Simulation summary

| crystal | symmetry | system | functional | remark | formation energy E_f [eV] |
|---|---|---|---|---|---|
| PtRuO4 | I4_1md, tetragonal | neutral Pt vacancy, 24-atom supercell, referenced to the pure elements | DFT-HSE06 | doubtful: it includes the strain energy of another functional's geometry | 4.73 |
| InNH5OF4 | P-1, triclinic | neutral H vacancy (site 3 of 5), 24-atom supercell, referenced to the pure elements | SevenNet-0 (machine-learned potential) | - | 2.52 |
| Al2ZnPtY | I4mm, tetragonal | neutral Al antisite on the Pt site, 25-atom supercell, referenced to the pure elements | r2SCAN+SOC | - | 1.86 |
| GaSrSi | I4_1md, tetragonal | neutral Sr vacancy, 30-atom supercell, referenced to the pure elements | PET-OMat-S (machine-learned potential) | - | 2.65 |
| Y6GaAs2Se3 | C2/m | neutral As-on-Se antisite (site 1 of 2), 36-atom cell, from the pure elements | DFT-HSE06 | doubtful: it includes the strain energy of another functional's geometry | 0.56 |
| Sn3Zn6Sr2 | P31m, trigonal | neutral Zn vacancy (8-fold site), 33-atom supercell, referenced to the pure elements | DFT-HSE06 | doubtful: it includes the strain energy of another functional's geometry | 1.07 |
| CdHg2ZnS4 | R3m | neutral S vacancy (next to 1 Hg and 3 Zn), 32-atom cell, from the pure elements | PBEsol+D3(BJ) | doubtful: it includes the strain energy of another functional's geometry | 3.27 |
| Rb2Te5 | C2/m, monoclinic | neutral native Rb interstitial, 28-site supercell, μ_Rb at the Rb-rich limit | rev-vdW-DF2 | doubtful | -0.03 |
| Ga2Cu3Y | Cmmm, orthorhombic | neutral Y vacancy, 36-atom supercell, referenced to the pure elements | DFT-r2SCAN | - | 3.90 |
| Ti4P3 | I-43d, cubic | neutral interstitial N, 28-site supercell, μ_P at the P-rich limit | DFT-PBEsol | - | 1.11 |
| TaZr3Y3N8 | R-3m, rhombohedral | neutral native Y interstitial, 60-atom supercell, referenced to the pure elements | SevenNet-l3i5 (machine-learned potential) | - | -2.97 |
| Ga5Co6Ge | Cmmm, orthorhombic | neutral Co vacancy (next to 6 Co, 6 Ga and 2 Ge), 36-atom supercell, referenced to the pure elements | SevenNet-l3i5 (machine-learned potential) | - | 0.32 |
| Pb2AsI | R3m, rhombohedral | neutral I vacancy, 28-atom supercell, referenced to the pure elements | PET-MAD-S 1.6 (machine-learned potential) | - | 2.23 |
| Cr5Te6Se2 | C2/m, monoclinic | neutral Se vacancy, 26-atom supercell, referenced to the pure elements | SevenNet-0 (machine-learned potential) | - | 2.22 |
| Co5Zr | F-43m, cubic | neutral Zr vacancy, 24-site supercell, μ_Co at the Co-rich limit | DFT-r2SCAN | - | 3.03 |
| VSc2MgO6 | P1, triclinic | neutral native vanadium interstitial, 30-atom supercell, referenced to the pure elements | optPBE-vdW | doubtful: it includes the strain energy of another functional's geometry | 0.93 |